AlAuSc (P$\bar{6}$2m, hexagonal) | DFT-r2SCAN | density: 8.07 g/cm³ | cohesive energy: 4.50 eV/atom | states at Fermi level: 0.40 per eV per atom